Calculated properties

formula	space group	system	theory	remark	result
Hf3RuZn2	P4/mmm	(110) surface, 9.1 Å film	r2SCAN	-	nearest-neighbor distance averaged over all atoms 2.752 angstrom; vertical distance between the film's topmost and bottommost nuclei 7.044 angstrom; minimum distance between any two atoms 2.625 angstrom
tetragonal SrAuP	I-4m2	point defect V_P^×, 30-atom host supercell	vdW-DF2	-	density of states within about 0.4 eV of the Fermi energy 0.230 states/eV per atom
orthorhombic Zn2SSe	Pmn21	-	HSE06	-	theoretical electronic band gap 2.64 eV
Nb3Se4	P63/m	(0001) surface, 6.9 Å film	MS0	-	density of states within about 0.2 eV of the Fermi energy 0.599 states/eV per atom
trigonal Ca3Mg2Au3	P-31m	point defect V_Ca^×, 48-atom host supercell, chemical potentials taken from the elemental phases	r2SCAN	-	formation energy E_f 2.08 eV
monoclinic Ga6Al2As7Sb	Cm	-	PBEsol	-	theoretical electronic band gap 0.41 eV
monoclinic Ti3Ta3Si4	C2	-	HSE06	-	density of states within about 0.4 eV of the Fermi energy 0.265 states/eV per atom
Ba4SO3	Cmce	-	PBEsol	-	ΔE_mix vs. P63/mmc BaO and P63/mmc BaS 106.3 meV per atom; hole effective mass (harmonic mean over directions) 0.616 m_e
Y8As3PS3	R-3m	neutral H interstitial, 30-atom cell	BLYP	-	density of states within about 0.4 eV of the Fermi energy 0.381 states/eV per atom
rhombohedral Ag2CuAl2	R3m	point defect Ni_Cu, 1 in every 7 substituted	PBEsol	-	substitutional energy -0.20 eV
tetragonal AgCuTeO(1 0 0) surface	P4/nmm	5.6 Å thick	LDA	doubtful	density of states within about 0.2 eV of the Fermi energy 0.692 states/eV per atom
monoclinic Mg3Pb5S7Se	Cm	point defect Se_Pb^× (site 2 of 5), 48-atom host supercell	TASK	-	theoretical largest energy gap near the Fermi level 1.196 eV; theoretical energy of the lowest unoccupied state relative to the highest occupied state 1.196 eV
trigonal MgCd4Hg3S8	P3m1	point defect Al_Hg (site 3 of 3), 1 in every 9 substituted	PBEsol	doubtful	net spin magnetic moment per cell 0.295 μB; max. atomic spin moment m_s 0.021 μB
monoclinic TlHfS2Cl	P21/m	-	MACE-MPA-0 (machine-learned potential)	-	bulk modulus K 27 GPa
tetragonal MgBeSe2	I-42d	-	HSE06	-	formation enthalpy -1.14 eV/atom
tetragonal Ca4ZrPd5	P4/mmm	-	r²SCAN+D3(BJ)-ATM	doubtful	density of states within about 0.2 eV of the Fermi energy 0.378 states/eV per atom
tetragonal MoRh2Al	P4/mmm	-	r²SCAN+D3(BJ)+SOC	-	formation enthalpy -0.66 eV/atom
tetragonal MoPd7(1 0 0) surface	I4/mmm	7.8 Å thick	HSE06	-	theoretical electronic band gap 0.00 eV
monoclinic Sr2In2O5(1 0 0) surface	C2/m	4.8 Å thick	HSE06	-	theoretical minimum direct band gap 3.010 eV
rhombohedral CoPt2Ni(11-20) surface	R-3m	4.0 Å thick	vdW-DF-cx	doubtful: it includes the strain energy of another functional's geometry	surface energy 2.76 J/m^2
monoclinic Cu2HfS2Se(0 0 1) surface	C2/m	6.6 Å thick	PBEsol	-	ionization potential (IP) 4.38 eV
rhombohedral MoNiAl10	R-3	point defect Li_Ni, 1 in every 4 substituted	BEEF-vdW	doubtful: it includes the strain energy of another functional's geometry	substitutional energy 0.37 eV
trigonal NaLi2LaP2	P-3m1	-	PET-OMat-S+D3(BJ) (machine-learned potential)	-	minimum optical phonon frequency ω_min at the Γ point (imaginary modes negative) 120.3 cm-1
tetragonal Au2Ag2SnBi(1 0 0) surface	I4mm	6.2 Å thick	r²SCAN+SOC	-	work function Φ 4.27 eV
tetragonal Fe2Al(1 0 0) surface	I4/mmm	7.2 Å thick	r2SCAN	-	nearest-neighbor distance averaged over all atoms 2.450 angstrom; vertical distance between the film's topmost and bottommost nuclei 5.940 angstrom; minimum distance between any two atoms 2.386 angstrom
ScAgAs2	-	(101) film, about 11 Å thick, orientation given in the ordered crystal's axes, with cadmium in place of the outermost silver	PBEsol	-	theoretical electronic band gap 0.00 eV
Mg2LaY2	Cmcm	(001) surface, 5.5 Å film	r2SCAN	-	density of states within about 0.2 eV of the Fermi energy 1.192 states/eV per atom
monoclinic Sc6ZnSe5	C2/m	-	r2SCAN	-	volume per atom 20.5 A^3/atom
Y2Pd2Cu3	C2/m	(110) surface, 7.7 Å film	LDA	-	density of states within about 0.2 eV of the Fermi energy 0.563 states/eV per atom
MnC2O6	R-3	sheet, 2 layers	r²SCAN+rVV10	-	hole effective mass (harmonic mean over directions) 1.373 m_e; max. atomic spin moment m_s 2.694 μB
monoclinic Y2AlCoIr2	C2/m	-	r2SCAN	-	ρ_calc 10.45 g cm⁻³; nearest-neighbor distance averaged over all atoms 2.656 angstrom; lattice parameter a 8.556 angstrom; b lattice parameter 5.588 angstrom; c-axis lattice parameter 5.015 angstrom; β (conventional cell) 120.7 °
monoclinic BaIrO3	C2/c	-	r2SCAN	-	formation enthalpy -1.78 eV/atom